Cu2VS4 (copper vanadium sulfide) (P-42m), (001)-plane biaxial strain: +0.8%; optB88-vdW; N(E) within ~0.2 eV of EF 0.802 states/eV per atom; energy relative to the unstrained structure 0.867 meV per atom; direction-averaged in-plane stress σip (positive for tension) 0.737 GPa
TiSnSe4 (titanium tin selenide) (C2/m), (100)-plane biaxial strain: +2.4%; OFR2; N(E) within ~0.2 eV of EF 0.347 states/eV per atom
fluorite-type LuH2 (Fm-3m), +4.5% shear strain between [001] and [110]; optB88-vdW; N(E) within ~0.2 eV of EF 0.198 states/eV per atom; mean magnitude of the group velocity on the Fermi surface 7.024 10⁵ m/s; energy relative to the unstrained structure 5.161 meV per atom; tangential stress 3.560 GPa
L12 Pt3Co, (001)-plane biaxial strain: +3%; r²SCAN (remark: doubtful); N(E) within ~0.2 eV of EF 0.800 states/eV per atom; mean magnitude of the group velocity on the Fermi surface 4.023 10⁵ m/s; spin polarization near the Fermi level -11.35 %; energy relative to the unstrained structure 22.34 meV per atom; direction-averaged in-plane stress σip (positive for tension) 7.543 GPa
SrInZn2Ga intermetallic (Imm2); r²SCAN; N(E) within ~0.2 eV of EF 0.325 states/eV per atom; polarization-averaged intraband plasma energy 5.646 eV; ρ0λ averaged over transport directions 14.57 10⁻¹⁶ Ω m²
Zr4CN3 (Pm-3m); HSE; N(E) within ~0.2 eV of EF 0.280 states/eV per atom
Ru2Co2Ni intermetallic (P2/m); HSE; N(E) within ~0.2 eV of EF 0.413 states/eV per atom; spin polarization near the Fermi level 0.05 %; largest local magnetic moment (spin contribution) 2.314 μ_B
B20 AlPt; PBEsol+SOC; N(E) within ~0.2 eV of EF 0.209 states/eV per atom
ScAg2Ga2 intermetallic (I4/mmm); HSE12s; N(E) within ~0.2 eV of EF 0.501 states/eV per atom
La3ZrO (Pm-3m); HISS; N(E) within ~0.2 eV of EF 0.745 states/eV per atom
CaYCuGa intermetallic (F-43m); GGA-PBEsol; N(E) within ~0.2 eV of EF 0.596 states/eV per atom; mean magnitude of the group velocity on the Fermi surface 4.673 10⁵ m/s; Voigt–Reuss–Hill shear modulus 31.34 GPa; E_Hill 80.06 GPa; elastic constant C11 85.02 GPa; elastic constant C12 47.42 GPa
ZrCuPdAl (F-43m), on the lattice of ZrIrPdAl; r²SCAN; N(E) within ~0.2 eV of EF 0.388 states/eV per atom; mean magnitude of the group velocity on the Fermi surface 4.699 10⁵ m/s; polarization-averaged intraband plasma energy 3.841 eV; ρ0λ averaged over transport directions 17.14 10⁻¹⁶ Ω m²
MgScAg2 intermetallic (Fm-3m), in the MgScCu2 lattice; rSCAN; N(E) within ~0.2 eV of EF 0.520 states/eV per atom; mean magnitude of the group velocity on the Fermi surface 6.117 10⁵ m/s
Ti3Cu2Pd intermetallic (P4/mmm), in the Ti3Ir2Pd lattice; DFT-LDA; N(E) within ~0.2 eV of EF 1.498 states/eV per atom
Ru3Pt2Ni intermetallic (P4/mmm), (100)-plane biaxial strain: +1.5%; optB86b-vdW; N(E) within ~0.2 eV of EF 1.394 states/eV per atom; energy relative to the unstrained structure 9.057 meV per atom; direction-averaged in-plane stress σip (positive for tension) 7.050 GPa
TiPdPtAu intermetallic (I-4m2); revTPSS; N(E) within ~0.2 eV of EF 0.394 states/eV per atom; mean magnitude of the group velocity on the Fermi surface 4.802 10⁵ m/s